Calculated properties

Formula, Space group, System, Functional, Remark, Result
magnesium nitride, Ia-3, substitutional Sc on the Mg site, DFT-HSE06, -, donor level (+1/0) above E_v 2.72 eV; donor level (+1/0) below E_c 0.03 eV
chromatite (calcium chromate), -, substitutional Mn on the Ca site, DFT-HSE06, -, donor level (+1/0) above E_v 1.69 eV; donor level (+1/0) below E_c 2.01 eV
2H-WTe2, P63/mmc, Te on W's site, r2SCAN+rVV10 with HSE06 band edges, -, double donor level (+2/+1) above E_v 0.10 eV; double donor level (+2/+1) below E_c 1.15 eV; donor level (+1/0) above E_v 0.30 eV; donor level (+1/0) below E_c 0.94 eV; acceptor level (0/−1) above E_v 0.75 eV; acceptor level (0/−1) below E_c 0.49 eV
SiB3, Imma, "Ga on Si's site, site 8h at 0 0.15 0.0", r2SCAN with HSE06 band edges, further charges may be stable, acceptor level (0/−1) above E_v 1.09 eV; acceptor level (0/−1) below E_c 1.09 eV
wakefieldite (yttrium orthovanadate), -, H interstitial, DD-RSH-CAM, -, donor level (+1/0) above E_v 3.23 eV; donor level (+1/0) below E_c 3.08 eV
calcium thiocyanate, C2/c, substitutional F on the S site, DD-RSH-CAM, -, transition level (+1/−1) above E_v 1.72 eV; transition level (+1/−1) below E_c 4.22 eV
MgHgSn2As4, I-4, Li on Hg's site, r2SCAN+rVV10 with HSE06 band edges, -, acceptor level (0/−1) above E_v 0.01 eV; acceptor level (0/−1) below E_c 0.44 eV
W2MoSe2S4, P-6m2, W vacancy, r2SCAN+rVV10 with HSE06 band edges, further charges may be stable, acceptor level (0/−1) above E_v 0.36 eV; acceptor level (0/−1) below E_c 1.12 eV; transition level (−1/−3) above E_v 0.89 eV; transition level (−1/−3) below E_c 0.58 eV